Calculated properties

## ordered Zr₀.₇₅Ti₀.₂₅Se₂ (Pmm2, orthorhombic), two-dimensional structure, 1L nanosheet
r²SCAN results
remark: doubtful: it includes the strain energy of another functional's geometry
heat of formation: -1.36 eV per atom

## CHfW (P3m1, trigonal)
SevenNet-0 (machine-learned potential) results
B0: 249 GPa

## NbO₈VZr₂ (I4̄, tetragonal)
PBEsol results
average volume per atom: 10.7 Å^3/atom

## WMoTe4 (P21/m), neutral Te vacancy (site 2 of 4), 24-atom cell
optB88-vdW results
density of states within about 0.4 eV of the Fermi energy: 0.388 states/eV per atom

## C₂HfNb (R3̄m, rhombohedral), neutral Nb monovacancy (V(Nb)), simulation box of 28 atoms
PBEsol results
density of states within about 0.4 eV of the Fermi energy: 0.264 states/eV per atom

## BeZn2F6 (C222)
PBEsol results
electron effective mass m*: 0.70 m0

## (100) MoPt2-type Ni₂V surface, film 5.1 angstroms in thickness
LDA results
work function φ: 4.60 eV

## BiRb₃, (0001) thin film, ~12 Å thick
WC results
EA: 2.05 eV

## Ta3GeSi5, (001) film, about 13 Å thick ({0001} on the underlying hexagonal axes)
r²SCAN results
calculated band gap: 0.00 eV

## Bi₂Ga₂InSb (P3m1, trigonal), Si substitutional on Ga (Si(Ga)) (next to 4 Bi), 1-in-8 replacement
r²SCAN results
density of states within about 0.4 eV of the Fermi energy: 0.136 states/eV per atom

## rock-salt AlAs (Fm-3m), neutral As-on-Al antisite, 54-atom cell
PBEsol results
density of states within about 0.4 eV of the Fermi energy: 0.362 states/eV per atom

## Ge₂Sn (P3m1, trigonal), neutral Ge monovacancy (V(Ge)) (next to 4 Ge), 24-atom host supercell, Ge-rich regime
PBEsol results
remark: doubtful: it includes the strain energy of another functional's geometry
E_f: 1.76 eV

## (010) beta-NaFeO2-type magnesium silicon nitride surface, film 6.5 angstroms in thickness
optB88-vdW results
remark: doubtful: it includes the strain energy of another functional's geometry
specific surface energy: 2.24 J m⁻²

## tetratantalum hafnium pentacarbide (C2/m, monoclinic)
PET-MAD-S 1.6 (machine-learned potential) results
wavenumber of the lowest-lying optical phonon at the Brillouin zone centre (negative if imaginary): 81.07 cm^-1

## (112̄0) AuNiSb₂ surface (P3̄m1, trigonal), film 4.2 angstroms in thickness
PBE results
work function φ: 4.09 eV

## K2Se3 (Cc), Sb substituting for Se (5-fold site), 1 in 18
PW91 results
total magnetization of the cell: 1 μ_B
maximum atom-resolved spin moment: 0.196 μ_B

## rock-salt lead monotelluride, Ag substitutional on Pb (Ag(Pb)), 1-in-16 replacement
r²SCAN results
lattice constant a: 6.489 Å
mean distance between the dopant and its 6 nearest neighbours: 3.150 Å
change in average atomic volume: -2.182 %

## CsCl-type MgRh, neutral Rh monovacancy (V(Rh)), 32-atom host supercell, Mg-rich regime
PBE results
E_f: 0.22 eV

## wolfram, (001) thin film, ~8 Å thick
RPBE results
calculated band gap: 0.00 eV

## Na₆Se₄Zn (P6₃mc, hexagonal), S substitutional on Se (S(Se)) (7-fold site), 1-in-16 replacement
PBEsol results
lattice constant a: 9.262 Å
c-axis length: 7.070 Å
mean separation between the doped site and its nearest neighbour (NN): 2.350 Å
change in average atomic volume: -0.647 %

## (010) GaN₃Sc₂ surface (Immm, orthorhombic), film 4.5 angstroms in thickness
PBEsol results
EA: 2.69 eV

## ordered Hf₀.₅Ti₀.₅S₂ (P2/m, monoclinic), two-dimensional structure, 3-layer
PBE+D3(BJ) results
calculated band gap: 0.26 eV

## SbScSeTe₂ (R3m, rhombohedral), two-dimensional structure, 1L nanosheet
PBE+D3(BJ) results
remark: doubtful
ionization potential (IP): 5.68 eV

## (010) CoNiSi₂ surface (Pmc2₁, orthorhombic), film 11.6 angstroms in thickness
PBEsol results
density of states within about 0.2 eV of the Fermi energy: 0.504 states/eV per atom

## (112̄0) ferrous selenide surface (P6₃/mmc, hexagonal), film 7.4 angstroms in thickness
r²SCAN results
net magnetic moment μ: 1.64 Bohr magnetons per atom

## chalcopyrite CdSiAs2 (I-42d), (110) surface, 8.5 Å film
r²SCAN results
ionization potential (IP): 5.33 eV

## nickel monosilicide, (100) thin film, thickness ~10 Å, Ge replacing the outermost Si atoms
PBE results
density of states within about 0.2 eV of the Fermi energy: 0.439 states/eV per atom

## Ge₂Ni₁₁Te₄ (P4mm, tetragonal), S substitutional on Te (S(Te)) (site 4 of 4), x_S = 25%
LDA results
density of states within about 0.4 eV of the Fermi energy: 0.664 states/eV per atom

## Hg2Zn3S4Se (R3m), (11-20) surface, 7.9 Å film
PBEsol+D3 results
ionization potential (IP): 5.90 eV

## (101̄0) w-boron nitride surface (P6₃mc, hexagonal), film 6.6 angstroms in thickness
PBE results
EA: 1.29 eV
experiment: BN (cubic, F-43m): electron affinity = -0.3 eV

## LiRh2As (Fm-3m), (110) surface, 4.1 Å film
BLYP results
density of states within about 0.2 eV of the Fermi energy: 0.836 states/eV per atom

## ordered Rb₀.₅K₀.₅MgF₃ (P4/mmm, tetragonal)
HSE06@PBE results
calculated largest gap near EF: 9.499 eV
calculated energy gap between occupied and unoccupied states: 9.499 eV